First-principles data

Task: estimate the DFT (PBEsol) result for ordered CsI$_{1.5}$Br$_{0.5}$ (C2/m).
Answer: crystal density 3.963 g cm⁻³, average distance from each atom to its closest neighbor 3.273 Å, a-axis length 12.26 Å, b 5.602 Å, lattice parameter c 9.950 Å and lattice parameter β (conventional cell) 117.0 °

Task: estimate the DFT (r2SCAN) result for In2Ga2Sb3As (R3m).
Answer: crystal density 5.506 g cm⁻³, average distance from each atom to its closest neighbor 2.665 Å, a-axis length 4.413 Å, lattice parameter c 43.42 Å and average of the 4 shortest interatomic distances from the Sb site 2.734 Å

Q: What does DFT (r2SCAN) give for Mg3Pd4Cd2 (P-3m1)?
A: The crystal density is 7.969 g cm⁻³, the average distance from each atom to its closest neighbor is 2.717 Å, the a-axis length is 4.527 Å, the lattice parameter c is 8.492 Å and the average of the 14 shortest interatomic distances from the Cd site is 2.967 Å.

Task: estimate the DFT (r2SCAN) result for CaTiIrAl (P4222).
Answer: crystal density 7.439 g cm⁻³, average distance from each atom to its closest neighbor 2.759 Å, a-axis length 6.515 Å and lattice parameter c 6.462 Å

Q: What does DFT (PBEsol) give for Sm2Cu2In (Cmmm)?
A: The crystal density is 8.110 g cm⁻³, the average distance from each atom to its closest neighbor is 2.760 Å, the a-axis length is 4.150 Å, the b is 14.18 Å, the lattice parameter c is 3.777 Å and the average of the 2 shortest interatomic distances from the Cu site is 2.485 Å.

Q: What does DFT (r2SCAN) give for Ni$_{6}$Ga$_{2}$Cd (C2/m)?
A: The crystal density is 9.202 g cm⁻³, the average distance from each atom to its closest neighbor is 2.440 Å, the a-axis length is 4.370 Å, the b is 12.87 Å, the lattice parameter c is 4.386 Å and the lattice parameter β (conventional cell) is 118.0 °.

Q: What does DFT (PBEsol) give for Cr3Co (Pm-3n) (+1.6% uniaxial strain along [001])?
A: The crystal density is 8.127 g cm⁻³, the average distance from each atom to its closest neighbor is 2.280 Å, the shortest Co–X distance (X in the first shell) is 2.471 Å, the longest Co–neighbour distance in the first coordination sphere is 2.506 Å and the mean transverse strain ε$_{trans}$ is -0.369 %.

Task: estimate the DFT (r2SCAN) result for Zr$_{2}$InB (R$\bar{3}$m).
Answer: crystal density 6.508 g cm⁻³, average distance from each atom to its closest neighbor 2.586 Å, a-axis length 3.453 Å, lattice parameter c 22.84 Å and average of the 6 shortest interatomic distances from the In site 3.203 Å

Q: What does DFT (r2SCAN) give for Lu$_{2}$Si$_{2}$Se$_{7}$ (C2/m)?
A: The crystal density is 5.250 g cm⁻³, the average distance from each atom to its closest neighbor is 2.355 Å, the a-axis length is 9.054 Å, the b is 11.17 Å, the lattice parameter c is 6.141 Å and the lattice parameter β (conventional cell) is 102.3 °.

Task: estimate the DFT (r2SCAN) result for CaNiO$_{2}$ (Pmmn) (2 GPa).
Answer: crystal density 4.907 g cm⁻³, average distance from each atom to its closest neighbor 2.132 Å and average of the 2 shortest interatomic distances from the Ni site 2.059 Å

Task: estimate the DFT (r2SCAN) result for Co3Ni5B8 (Cm).
Answer: crystal density 7.413 g cm⁻³, average distance from each atom to its closest neighbor 1.941 Å, a-axis length 7.784 Å, b 5.932 Å, lattice parameter c 5.402 Å and lattice parameter β (conventional cell) 90.19 °

Task: estimate the DFT (r2SCAN) result for Nb$_{7}$Pb (I4/mmm).
Answer: crystal density 9.486 g cm⁻³, average distance from each atom to its closest neighbor 2.843 Å, a-axis length 4.702 Å, lattice parameter c 13.58 Å and average of the 8 shortest interatomic distances from the Pb site 2.977 Å

Task: estimate the DFT (r2SCAN) result for BaAuCdGe$_{2}$ (I$\bar{4}$m2).
Answer: crystal density 8.309 g cm⁻³, average distance from each atom to its closest neighbor 2.826 Å, a-axis length 4.620 Å, lattice parameter c 11.09 Å and average of the 4 shortest interatomic distances from the Cd site 2.750 Å

Q: What does DFT (r2SCAN) give for CdNbPt$_{2}$ (P4/mmm)?
A: The crystal density is 14.81 g cm⁻³, the average distance from each atom to its closest neighbor is 2.818 Å, the a-axis length is 2.882 Å, the lattice parameter c is 8.039 Å and the average of the 12 shortest interatomic distances from the Cd site is 2.914 Å.

Q: What does DFT (r2SCAN) give for ordered Mg$_{0.8}$Zn$_{0.2}$Se (R$\bar{3}$m)?
A: The crystal density is 4.610 g cm⁻³, the average distance from each atom to its closest neighbor is 2.711 Å, the a-axis length is 3.844 Å, the lattice parameter c is 47.06 Å and the average of the 6 shortest interatomic distances from the Mg site is 2.728 Å.

Task: estimate the DFT (r2SCAN) result for MnCrB$_{8}$ (P2/m).
Answer: crystal density 4.430 g cm⁻³, average distance from each atom to its closest neighbor 1.777 Å, a-axis length 4.650 Å, b 2.893 Å, lattice parameter c 5.389 Å and lattice parameter β (conventional cell) 90.09 °

Q: What does DFT (r2SCAN) give for AgCo3Al4 (P4/mmm)?
A: The crystal density is 6.535 g cm⁻³, the average distance from each atom to its closest neighbor is 2.484 Å, the a-axis length is 2.811 Å, the lattice parameter c is 12.63 Å and the average of the 8 shortest interatomic distances from the Ag site is 2.829 Å.

Q: What does HSE06+D3 give for C$_{12}$H$_{12}$As$_{2}$S$_{2}$ (P$\bar{1}$) (3 GPa)?
A: The crystal density is 2.191 g cm⁻³, the average distance from each atom to its closest neighbor is 1.229 Å and the average of the 2 shortest interatomic distances from the As site is 1.841 Å.

Task: estimate the DFT (PBEsol) result for Hf$_{2}$Zr$_{2}$CrN$_{5}$ (Immm) (ferromagnetic (110) sheets with alternating magnetization).
Answer: crystal density 9.941 g cm⁻³ and average distance from each atom to its closest neighbor 2.189 Å

Task: estimate the DFT (PBEsol) result for CdZn3Te4 (I-42m).
Answer: crystal density 5.781 g cm⁻³, average distance from each atom to its closest neighbor 2.650 Å, a-axis length 6.177 Å, lattice parameter c 12.33 Å and average of the 4 shortest interatomic distances from the Cd site 2.793 Å

Q: What does hybrid DFT (HSE06) give for Pb$_{3}$SnS$_{4}$ (Cmmm)?
A: The crystal density is 6.916 g cm⁻³ and the average distance from each atom to its closest neighbor is 2.950 Å.

Task: estimate the DFT (r2SCAN) result for Nb$_{2}$MoAl (P4/mmm).
Answer: crystal density 7.613 g cm⁻³ and average distance from each atom to its closest neighbor 2.793 Å

Q: What does DFT (PBEsol) give for Cu5Ni (P4/mmm)?
A: The crystal density is 9.339 g cm⁻³, the average distance from each atom to its closest neighbor is 2.493 Å, the a-axis length is 2.513 Å, the lattice parameter c is 10.60 Å and the average of the 12 shortest interatomic distances from the Cu site is 2.512 Å.

Task: estimate the DFT (PBEsol) result for In2ZrSnF10 (C2/m).
Answer: crystal density 3.634 g cm⁻³, average distance from each atom to its closest neighbor 2.068 Å, a-axis length 10.04 Å, b 7.648 Å, lattice parameter c 8.282 Å and lattice parameter β (conventional cell) 115.3 °